Computed values

At the r2SCAN level, F-43m SiGe containing 7.3×10²⁰ cm⁻³ of B_Ge defects (3.12% of Ge sites) (ordered alloy, periodic array of neutral dopants, at the undoped r2SCAN lattice, no spin-orbit coupling) (remark: the same calculation in HSE06 missed its lab check) shows an optical effective mass of holes m*_opt of 0.321 mₑ and an unscreened free-carrier plasma energy of 1.77 eV.